DFT results

Task: estimate the DFT-r2SCAN result for the AlY (010) surface [Cmcm] (Y-terminated, with Al beneath).
Answer: surface energy 0.83 J/m²

Task: estimate the DFT-r2SCAN result for the Pd4Zr3 (11-20) surface [R-3] (terminated by a half layer of Pd, with Zr beneath).
Answer: surface energy 1.64 J/m²

Task: estimate the DFT-r2SCAN result for the Os2CeB2 (111) surface [Fddd] (Ce-terminated, with B beneath).
Answer: surface energy 1.85 J/m²

Task: estimate the DFT-r2SCAN result for the (100) surface of Ti4CrSi3 [I4/mcm] (ending in Ti over Si).
Answer: surface energy 2.38 J/m²